Simulation summary

With DFT (r2SCAN), we obtain for silver replacing platinum in Ir3Pt (C2/m, monoclinic) (on 1 of 9 sublattice sites) a substitution energy of 0.66 eV. With MACE-MPA-0 (machine-learned potential), we obtain for Sn substituting for Al (next to 6 Al, 4 Fe and 4 Ni) in Fe2NiAl3 (P4/mmm) (1 in 12) a substitution energy of 1.64 eV. With DFT (r2SCAN), we obtain for indium replacing lead (site 1 of 3) in Pb3Sn3Se2Te4 (Cm, monoclinic) (on 1 of 9 sublattice sites) a unit-cell edge length a of 15.04 Å, a lattice constant b of 4.466 Å, a lattice parameter c of 12.78 Å, an average nearest-neighbor distance at the 6-coordinate dopant site of 3.210 Å and a lattice volume change on a per-atom basis of -1.835 %. Calculations on neutral argon in an interstitial position in K2Cd3SnP4 (P1, triclinic) (30 atoms per supercell, pure elements as reference) with DFT-PBEsol yield a formation enthalpy of 2.36 eV. With PET-OMat-S (machine-learned potential), we obtain for a neutral sulfur monovacancy (next to 4 Cd) in MgCd2S3 (P3m1, trigonal) (24 atoms per supercell, pure elements as reference) a formation enthalpy of 2.72 eV. Calculations on neutral oxygen in an interstitial position in Pt7Ni (Fm-3m, cubic) (supercell of 32 atoms) with TM yield an electronic density of states near the Fermi level (within about 0.4 eV) of 1.244 states/eV per atom, a spin polarization around the Fermi energy of -17.37 % and a largest local magnetic moment (spin contribution) of 0.987 μB. With MACE-MPA-0 (machine-learned potential), we obtain for BaSr2V3O9 (P-3m1, trigonal) an average volume per atom of 12.3 Å^3/atom. With hybrid DFT (HSE06), we obtain for a neutral oxygen monovacancy (site 1 of 2) in Ba2CuBiO6 (I4/mmm, tetragonal) (supercell of 40 atoms) a theoretical highest occupied to lowest unoccupied eigenvalue gap of 0.000 eV.